Formula; Space group; System; Functional; Remark; Result
Si4O5N2 on (001) silicon; -; "Si atom (bonded to 1 N at 1.87 Å and 3 Si at 2.42 to 2.45 Å; bonded to the added N; 1.8 Å into the Si from the interface) at a Si dangling bond (backed by three Si, a centre of the Pb family) with N in place of the Si (charge 0; 0.8 Å into the Si from the interface) in a stack"; r2SCAN ΔSCF on HSE06 geometries; "atoms' shifts narrowly missed their lab check; one small model of the interface; the frozen core made Si's shifts 12% too large in test molecules"; Si 2p binding energy shift with respect to the average in the interior of defect-free silicon 1.03 eV
pristine Mo(110); -; "band of the antisymmetric C-H stretch of CH3 bonded to three Mo (the higher in wavenumber of 2 such; one mode per cell) at the reacting site after the step NMe2* → NMe* + CH3* (earlier: NMe2 is adsorbed alone), 1.1 nm² cell"; PBEsol; "not checked against measurements; the product may have lower forms"; IR intensity per cell from the dynamic dipole normal to the surface 0.4 km/mol
Al/Ru-terminated RuAl(110) with adsorbed Ru(C2H4)F4; -; -; rev-vdW-DF2; some starts fell apart, so it may be short-lived; "shortest bond from adsorbate Ru to surface Ru 2.46 Å; shortest interfacial F–Al bond, adsorbate F to surface Al 1.82 Å; Ru-C bond length of the adsorbed species 2.27 Å; adsorbate C–C bond length 1.38 Å; longest Ru-F bond length in the adsorbate 2.14 Å"
corundum (aluminum oxide); -; C_{Al}–Zn_{Al} complex, in its lowest form at each charge; r2SCAN; not checked against measurements; "charge-state -1 relaxation volume, Fermi level pinned to the valence band edge 4.9 Å^3; ΔV_rel (q = -1, E_F = E_C) -3.1 Å^3"
H-covered 4H-SiC(0001) face (H:Si = 1:1 in the top layer) after 9.2 H per nm² are replaced by Cl; -; reaction H(surface) + HCl(g) → Cl(surface) + H2(g), 0.98 nm² cell; r2SCAN+rVV10; "this method missed its lab check on metals; a rebuilt layer, which a real surface needn't reach; on the hexagonally stacked one of this polytype's two terraces"; "average ΔE of reaction over the coverage range from zero to the present coverage -0.69 eV; incremental reaction energy, averaged from 6.1 per nm² up to this coverage -0.35 eV"
germanium substituting for gallium near the interface of amorphous HfO2 on amorphous InGaZnO4; -; 2.9 Å into the amorphous InGaZnO4 from interface 1; r2SCAN; "one site in one model; shallow levels aren't counted"; stable defect charge from VBM to CBM of amorphous InGaZnO4 1 e
cyclo[CH2CH2CH2CH2CH2CH2] adsorbed on Si-terminated C49-TiSi2(021) (axes a < c < b); -; -; r2SCAN+rVV10//rev-vdW-DF2; the same calculation in rev-vdW-DF2 missed its lab check; "adsorption energy E_ads (negative = bound) -0.39 eV; formation energy (reference species: CH4(g), H2(g)) 3.95 eV"
crystalline silicon (Fd-3m) with 3.9×10²⁰ cm⁻³ of cadmium impurities occupying 0.781% of the lattice sites; -; periodic array of neutral dopants, at the undoped r2SCAN lattice, no spin-orbit coupling; r2SCAN; "not checked against measurements; its carriers are neither clearly free nor bound; the valence band edge is ill-defined"; "computed VBM-referenced mean energy of the in-gap impurity band (IB) for minority spin 0.31 eV; computed bottom of the dopant-induced minority-spin band in the bandgap, referenced to the top of the valence band 0.16 eV; computed upper limit of the minority-spin band of impurity gap states above the valence-band maximum (VBM) 0.47 eV; occupancy of the minority-spin in-gap impurity band 13 %; percentage cadmium character of the dopant-induced in-gap band in the minority spin channel 18 %; percentage of the dopant-induced minority-spin band in the gap residing on the atoms next to cadmium 28 %"
As–As bonded As dangling bond with two further Ga back-bonds, close to the Al2O3-on-As-terminated GaAs(001) interface; -; 1.6 Å into the GaAs from interface 2, the lower As-terminated (001) face of GaAs against Al2O3, total charge 0, reaction: As-H + H′2 → As-H′ + HH′; HSE06; "one path at one site in one model; an end point may not be fully relaxed; the path dips below its start; not checked against measurements"; relative energy of the initial configuration (zero: neutral passivated defect alone + gaseous H2) 0.29 eV
Co monomer on a monolayer of Zn strained pseudomorphically to Cu(100); -; -; transition-state theory on PBEsol with r2SCAN+rVV10's prefactor; "not checked against measurements; the adatom is metastable, as it's lower once it enters or rearranges the surface; the adatom is partly embedded, or the surface buckles under it; the added element's arrangement is assumed"; "rate constant k_hop(25 °C) per path, easiest direction 1000 s⁻¹; rate constant k_hop(100 °C) per path, easiest direction 84000 s⁻¹; rate constant k_hop(250 °C) per path, easiest direction 1.3e+07 s⁻¹; rate constant k_hop(400 °C) per path, easiest direction 2.1e+08 s⁻¹"
layered hexagonal Al0.75Sc0.25N (layers constrained to be planar) co-doped with 4.17% Si on the cation sublattice and 4.17% C on the anion sublattice; -; stress-free, one quasi-random Al34Sc12Si2C2N46 cell; r2SCAN; not checked against measurements; "unit-cell parameter a 3.391 Å; unit-cell dimension along the c axis 4.276 Å"
structurally reorganized variant of NH2- and NH-bearing amorphous Si3N4; -; one impact of a neutral 5 eV H atom, incident along the normal, aimed at a point 0.1 Å from the highest Si atom, on a line that passes 0.60 Å from H 0.7 Å above the top and 0.66 Å from N at the top, slab at 0 K, depths below the host's highest atom, negative above it; r2SCAN molecular dynamics; "one trajectory, not a mean; a learned potential made the glass"; "kinetic energy (KE) of the substrate atoms at a simulation time of 0.3 fs 0.00 eV; kinetic energy (KE) of the substrate atoms at a simulation time of 2.3 fs 0.00 eV; kinetic energy (KE) of the substrate atoms at a simulation time of 4.4 fs 0.00 eV; kinetic energy (KE) of the substrate atoms at a simulation time of 6.4 fs 0.01 eV; kinetic energy (KE) of the substrate atoms at a simulation time of 8.5 fs 0.28 eV; kinetic energy (KE) of the substrate atoms at a simulation time of 8.9 fs 0.43 eV"
reaction Ru(CO)4* → Ru(CO)3* + CO* on Ru/Si-terminated CsCl-type RuSi(110) precovered with 10.3 H per nm²; -; 0.97 nm² cell; harmonic transition-state theory on rev-vdW-DF2; "this method missed its lab check on clean surfaces' barriers; the layer rearranges into a higher form than its reference, and a lower one may exist; only an estimate, as no saddle converged; may be too fast, as any rise to the separated fragments isn't counted"; log₁₀ of the reaction probability per gas-surface collision at 300 °C, without blocking by the layer 0.0
amorphous In-Ga-Zn-O (In:Ga:Zn = 3:1:1); -; "O atom (bonded to 1 In, 1 Ga and 1 Zn; 2.92 Å from the defect) at an O vacancy (charge 0; the missing O was bonded to 4 In; nearest metals In at 1.8 Å, In at 2.1 Å, In at 2.4 Å, In at 2.6 Å and In at 3.8 Å)"; LAK on r2SCAN geometries; "such values missed their lab check; a learned potential made the glass"; ¹⁷O quadrupolar coupling constant C_Q 4.27 MHz
cubic ScAl; Pm-3m; Bi_{Sc}; r2SCAN; "not checked against measurements; may not be converged with the cell's size"; heat of solution of bismuth (references: bulk Bi and bulk Sc) 2.51 eV
α-cristobalite SiO2(101) with 4.9 single silanols per nm²; -; "band of the bend of OH bonded to Mo (the higher in wavenumber of 2 such; one mode per cell) at the reacting site after the step O-MoCl3(OH)* + H2O → O-MoCl2(OH)2* + HCl (earlier: MoCl5 binds at O-H and loses Cl as HCl, then H2O replaces the grafted group's Cl with OH, releasing HCl), 1.6 nm² cell"; rev-vdW-DF2; "such values missed their lab check in r2SCAN+rVV10; the product may have lower forms"; harmonic normal-mode frequency 1113 1/cm
H_O (one H on an O site) in amorphous Al-Sn-Zn oxide with Al:Sn:Zn = 1:2:4; -; mean over sites; HSE06 (relaxed in HSE06) + transition-state theory with r2SCAN prefactors; "a learned potential made the glass; not checked against measurements"; "common logarithm of the jump frequency in s⁻¹ for the lowest-barrier H migration step among metal cations, charge state +1, at 100 °C -9.0; common logarithm of the jump frequency in s⁻¹ for the lowest-barrier H migration step among metal cations, charge state +1, at 250 °C -2.7; common logarithm of the jump frequency in s⁻¹ for the lowest-barrier H migration step among metal cations, charge state +1, at 400 °C 0.8"
gas-phase oxidative addition IrCp + CH3OH → IrH(CH3O)Cp; -; -; r2SCAN-D4//ωB97X-D3(BJ); "the same calculation in ωB97M-V missed its lab check on activation energies; strong spin-orbit coupling is left out"; H(TS) − H(separated reactants) at 298 K on the triplet (S = 1) surface -76.0 kJ mol⁻¹
the reaction Co(acac)3(g) + 3/2 SiH3Cl(g) → CoSi(s) + 21/8 CH3CHCHC(CH3)O(g) + 1/2 SiHCl3(g) + 3/2 CO2(g) + 3/8 CO(g) + 2 H2(g); -; acac: acetylacetonate; optB88-vdW//rev-vdW-DF2; this method missed its lab check, putting depositions too far uphill; "electronic energy change of the reaction, ΔE 1.19 eV; reaction free energy at 200 °C with each gas at 1 bar -2.47 eV; reaction free energy at 300 °C with each gas at 1 bar -3.16 eV; reaction free energy at 400 °C with each gas at 1 bar -3.86 eV"
pristine Ru(0001); -; "band of the in-plane vibration of H bonded to three Ru (the higher in wavenumber of 2 such; one mode per cell) at the reacting site after the step NMe2* → MeN=CH2* + H* (earlier: NMe2 is adsorbed alone), 1.0 nm² cell"; PBEsol; "such values missed their lab check in r2SCAN+rVV10; the product may have lower forms"; harmonic normal-mode frequency 874 1/cm
BP (F-43m) with Si on 3.12% of the P sites (1.3×10²¹ cm⁻³); -; periodic array of neutral dopants, at the undoped r2SCAN lattice, no spin-orbit coupling; TASK on r2SCAN geometries; not checked against measurements; depth of the Fermi level below the VBM (pristine host, same hole density, compensating jellium) 0.404 eV
quartz-type germania; -; Au_{i}; r2SCAN with HSE06 band edges; "a lower state may be missing; the carriers may be the host's own; a charge may not be stable"; highest stable charge q 3 e
the reaction Ni(CH2CHCH2)(Cp)* → Ni(CH2CHCH)(Cp)* + H* on Ni-terminated δ-Ni2Si(100) (axes b < a < c) precovered with 1.9 CH2CHCH2 per nm²; -; 1.05 nm² cell; harmonic transition-state theory on rev-vdW-DF2; "this method missed its lab check on clean surfaces' barriers; the layer rearranges into a higher form than its reference, and a lower one may exist; may be too fast, as any rise to the separated fragments isn't counted"; log₁₀ of the reaction probability per gas-surface collision at 300 °C, without blocking by the layer 0.0
amorphous In-Ga-Zn-O (In:Ga:Zn = 2:1:2); -; O atom (neighbours Ga at 1.95 Å (which has 5 O), Zn at 1.96 Å (4 O), Zn at 2.00 Å (4 O), In at 2.10 Å (4 O)), defect-free, quenched sample 7, 1 eV broadening, energy scale calibrated to ZnO's measured peak; r2SCAN with half a core hole; "such values missed their lab check; a learned potential made the glass"; "O K-edge onset energy (σ = 0.25 Mb) 532.05 eV; center of gravity of the O K-edge absorption from 528 to 548 eV 539.08 eV; oxygen K-shell absorption peak energy E_p (only peak) 538.9 eV"
Pca2_1 Hf0.5Zr0.5O2 (100) slab in vacuum (6 cation layers); -; polar axis c, Hf and Zr in alternate planes, at +3% biaxial strain, bare; r2SCAN+rVV10; "not checked against measurements; it may have no barrier to the lower form; only metastable; the k-mesh can miss a band edge"; EA of the positively polarized surface 3.05 eV
amorphous In-Ga-Zn-O (In:Ga:Zn = 1:4:1); -; "O atom (bonded to 2 In and 1 Ga; to 2 In, 1 Ga and 1 Zn without the defect; 3.07 Å from the defect) at an O vacancy (charge +2; the missing O was bonded to 2 Ga and 1 Zn; nearest metals Zn at 2.0 Å, Ga at 2.4 Å, Ga at 3.0 Å, Zn at 3.5 Å and In at 3.6 Å)"; HSE06 on r2SCAN geometries; "such values missed their lab check; a learned potential made the glass"; ¹⁷O quadrupolar coupling constant C_Q 4.39 MHz
Pca2_1 ZrO2 (001) slab in vacuum (3 cation layers); -; polar axis c, with 1 × (OH⁻ added on the positive face and H⁺ added on the negative face) per 27 Å² cell; r2SCAN+rVV10; "not checked against measurements; the bare film is only metastable; sensitive to the arrangement of H"; ionization energy shift with respect to the bare film (referenced to the bulk band edge, average of both faces) -0.41 eV
wurtzite Al0.67Sc0.33N(0001) capacitor with short-circuited Mo(110) electrodes; -; 8 cation planes thick, ordered alloy with zigzag chains of the rarer cation, bcc Mo strained to fit the film, single domain, with 1/3 O added for each outermost cation at its top interface, polarized toward the top interface; LDA on r2SCAN+rVV10 geometries; "not checked against measurements; an interface reacted"; internal electric field along the film normal (positive along the polarization) 1.3 MV/cm
MgAl2O4 spinel; Fd-3m; interstitial Pd; DD-RSH-CAM; "a lower state may be missing; this method missed its lab check on levels"; "E_ZPL (electron capture, initial charge +2) 4.92 eV; lattice reorganization energy λ (e⁻ capture, initial q = +2) 1.56 eV; average phonon energy for electron capture in charge state +2 82 meV; classical NMP barrier (e⁻ capture, initial charge state +2) 1.80 eV; emission peak energy for radiative electron capture in charge state +2 3.36 eV; emission FWHM at room temperature for electron capture in charge state +2 0.88 eV"
sinoite (disilicon dinitride oxide); -; F_{O}–V_{Si} complex, charge -2, C1 symmetry, atom: the defect's F, with 1 Si as neighbours; r2SCAN; -; "highest local vibrational mode (LVM) frequency with only this atom allowed to move 721 1/cm; single-atom vibrational frequency along the axis of intermediate stiffness with all other atoms frozen 231 1/cm; single-atom vibrational frequency in the softest direction with all other atoms frozen 197 1/cm"
amorphous In-Ga-Zn-O (In:Ga:Zn = 3:2:1); -; O atom (bonded to 3 In and 1 Zn at 2.04 to 2.23 Å), defect-free, quenched sample 6; r2SCAN with semicore states; "such values missed their lab check; a learned potential made the glass"; ¹⁷O quadrupolar coupling constant C_Q -2.13 MHz
H2(ads) → 2 H(ads) on the Rh(111) surface with a preadsorbed hfac coverage of 1.9 nm⁻²; -; 1.57 nm² cell, hfac: hexafluoroacetylacetonate; rev-vdW-DF2; -; "length of the breaking H-H bond at the TS 1.18 Å; magnitude of the TS imaginary frequency with the slab atoms held fixed 721 1/cm; transition-state net Bader charge of the adsorbate 0.03 e"